| Crystal | Space group | System | Method | Remark | Result |
|---|---|---|---|---|---|
| silicon containing 10^20.63 gallium atoms per cm³ and grown at 900 °C | - | - | VASP (PBEsol) | in holes, at the solubility limit | log10 of the doping limit per cm³ 19.88 |
| Nd3ScTi4O14 | R-3m, #166 | - | r2SCAN meta-GGA | - | volume 12.1 Å³/atom |
| SiC: 4H-SiC with 1 B, 2 C and 1 N added, and 1 Si removed, in charge state +1, structure 8b9081 | - | - | Our DFT code (PBEsol) | - | energy from the start -1.43 eV |
| HfZr2(310) surface | C2/m, #12 | - | r2SCAN meta-GGA | - | work function 3.82 eV |
| CdCl2 | C2/m | (20-1) surface, against: Si | HSE06, with the vacuum from r2SCAN+rVV10 | - | ionisation energy by HSE06 8.73 eV; electron affinity by HSE06 4.32 eV |
| SrAs2O6 | P-31m | - | rev-vdW-DF2 | - | net magnetic moment 0.00 μB/atom |
| Na4MgHgF8 | Immm | - | HSE06 hybrid DFT | - | calculated band gap 5.04 eV |
| BSe | R-3m | - | r2SCAN+rVV10 | - | density 4.59 g/cm³; energy above competing phases 12 meV/atom; cohesive energy 4.73 eV/atom |